r²SCAN, averaged at 300 K gives K3CuO [Pm-3m] a direction-averaged hole mass of 2.593 mₑ. r²SCAN+rVV10, averaged at 300 K gives Sr₃GeS₄ [Cm, no. 8] a direction-averaged hole mass of 0.66 mₑ. r²SCAN+rVV10, averaged at 300 K predicts that CrSb2S4Br [C2/m] has a direction-averaged hole mass of 0.85 mₑ. r²SCAN, averaged at 300 K predicts that Ga₂AsSeBr [Pmn2₁, no. 31] has a direction-averaged hole mass of 0.36 mₑ. r²SCAN, averaged at 300 K predicts that Na₂Pb₂O₃ [C2/c, no. 15] has a direction-averaged hole mass of 3.59 mₑ. r²SCAN+rVV10, averaged at 300 K gives MnGe₃Se₄ [R3m, no. 160] a direction-averaged hole mass of 0.10 mₑ. a calculation of effective masses (r²SCAN on HSE06's structure, without spin-orbit coupling) predicts that Mg3ScO3N [P4/nmm] has a direction-averaged hole mass of 0.44 mₑ, an electron density-of-states effective mass of 0.56 mₑ, an electron effective mass in the lightest direction of 0.17 mₑ, a vertical energy gap from the conduction band edge to the next band up of 1.13 eV, a density of states effective mass of holes mdh of 1.28 mₑ and a hole effective mass in the lightest direction of 0.29 mₑ. a calculation of effective masses (r²SCAN on HSE06+D3's structure, without spin-orbit coupling) gives Cd₅Zr₂S₄Cl₁₀ [P3̄m1, no. 164] a direction-averaged hole mass of 1.50 mₑ, an electron density-of-states effective mass of 3.11 mₑ, an electron effective mass in the lightest direction of 0.64 mₑ, a vertical energy gap from the conduction band edge to the next band up of 0.00 eV, a density of states effective mass of holes mdh of 5.29 mₑ and a hole effective mass in the lightest direction of 1.00 mₑ.